Simulation summary

We ran DFT-HSE06 on LiRaF3 in Pm-3m (remark: without LO-TO splitting) and found that its top zone-centre optical mode is 333 cm-1.
When CaGe(BO3)2 in R-3 is calculated with DFT-r2SCAN, the E$_f$ is -2.60 eV/atom.
We ran r2SCAN+rVV10 on tetragonal AgFe$_2$GaTe$_4$ in No. 121 and found that its net magnetic moment μ is 0.00 μB/atom.
When orthorhombic CuGePS in No. 29 is calculated with DFT-r2SCAN, the volume per atom is 18.7 Å³/atom.
We ran DFT-HSE06 on tetragonal RbCdAs in No. 129 and found that its computed minimum direct energy gap is 0.89 eV.
When tetragonal ordered Cs$_{0.5}$Li$_{0.5}$Cl in No. 129 is calculated with DD-RSH-CAM with spin-orbit coupling, the computed band gap is 8.80 eV.
When KNaO in P4/nmm is calculated with GW (G0W0@r2SCAN), the computed band gap is 4.80 eV.
We ran DFT-PBE on Mg5HgIn3Al in R3m and found that its net magnetic moment μ is 0.00 μB/atom.
We ran DFT-r2SCAN on wurtzite-stannite Cu$_2$MgSiSe$_4$ and found that its E$_f$ is -0.64 eV/atom.
We ran Boltzmann equation in PET-MAD (on a structure that the potential relaxed and DFT didn't) on KRhO2 in P63/mmc (temperature: 300) and found that its mean LTC at 300 K (phonon Boltzmann equation, machine-learned force field) is 37.50 W/(m·K), its lattice thermal conductivity (LTC) along the highest-LTC direction, MLFF-based BTE, 300 K is 50.60 W/(m·K), its lowest directional lattice thermal conductivity at 300 K from the Boltzmann transport equation with a machine-learning interatomic potential is 11.3 W/(m·K), its max-to-min anisotropy ratio of the phonon thermal conductivity at 300 K from BTE calculations with a machine-learned force field is 4.48, its average lattice thermal conductivity without isotope scattering at 300 K from the Boltzmann transport equation with a machine-learned interatomic potential is 39.00 W/(m·K) and its average fractional linewidth Γ/ω at T = 300 K from the phonon BTE with an ML potential is 0.5 %.
When cubic ZrTc$_2$ in No. 227 (wavelength: 633, thickness: 10) is calculated with DFT-PBEsol, the minimum plasma energy over polarizations is 5.14 eV, the optical reflectivity at a wavelength of 633 nm is 69 %, the plasmonic quality factor −ε$_1$/ε$_2$ at 633 nm is 0.10, the lightness L* is 88, the CIELAB a* is -3 and the b* value is 1.
We ran r2SCAN+rVV10 on Na2ZrCl6 in P212121 and found that its net magnetic moment μ is 0.00 μB/atom.
When orthorhombic Li$_3$Pt$_3$H$_4$ in No. 47 is calculated with DFT-PBEsol, the volume per atom is 9.1 Å³/atom.
When trigonal HfZrN$_2$S in No. 156 is calculated with DFT-r2SCAN, the volume per atom is 14.4 Å³/atom.
We ran r2SCAN+rVV10 on hexagonal PbNbTe$_2$ in No. 187 and found that its E$_f$ is -0.43 eV/atom.
When trigonal Li$_3$Pd$_2$H in No. 164 is calculated with anisotropic Eliashberg theory in r2SCAN, the anisotropic Eliashberg T$_c$ (r2SCAN) is 0.0 K.
We ran DFT-PBEsol on monoclinic K$_2$Sn$_2$O$_3$ in No. 8 and found that its net magnetic moment μ is 0.00 μB/atom.
We ran r2SCAN+rVV10 on benitoite-type BaTiGe$_3$O$_9$ and found that its net magnetic moment μ is 0.00 μB/atom.
We ran DFT-r2SCAN on tetragonal KGa$_5$Sn$_8$O$_{16}$ in No. 82 and found that its volume per atom is 21.6 Å³/atom.
When cubic Mg$_3$Ga in No. 221 is calculated with DFT-r2SCAN, the volume per atom is 20.1 Å³/atom.
When hexagonal LuOs$_3$B$_2$ in No. 191 is calculated with DFT (LDA), the TDDFT absorption depth at 30.4 nm is 15.1 nm, the TDDFT absorption depth at 58.4 nm is 5.9 nm, the reflectance at a wavelength of 30.4 nm from time-dependent density functional theory is 1.83 % and the reflectance at a wavelength of 58.4 nm from time-dependent density functional theory is 25.4 %.
When cubic ReO3 in Pm-3m (at: M) is calculated with r2SCAN, harmonic, the frequency of the lowest-lying optic mode at the Brillouin-zone centre (r²SCAN, imaginary taken as negative) is 358 cm-1, the r2SCAN maximum zone-center phonon frequency without the nonanalytic correction is 707 cm-1, the min. cell-doubling phonon freq. (r2SCAN, imaginary as negative) is 48 cm-1, the r2SCAN most negative phonon frequency (0 if no imaginary modes) is 0 cm-1, the maximum phonon wavenumber at the r2SCAN level is 1005 cm-1 and the average phonon frequency (r2SCAN) is 418 cm-1.
When Th2Pd in I4/mcm is calculated with r2SCAN, from the Fermi surface, the average unscreened plasma frequency is 3.80 eV.
When orthorhombic Ti$_2$MoGa in No. 63 is calculated with DFT-r2SCAN, the lowest plasma frequency ω$_p$ along any direction is 2.74 eV, the ω$_p$ (maximum over directions) is 3.41 eV, the square root of the Fermi-surface average of v_F² is 2.57 10⁵ m/s, the resistivity scaling figure of merit ρ$_0$ × λ is 14.0 10⁻¹⁶ Ω m², the best-axis resistivity scaling figure of merit ρ$_0$ × λ is 12.3 10⁻¹⁶ Ω m² and the (ρλ)_max (worst axis) is 19.0 10⁻¹⁶ Ω m².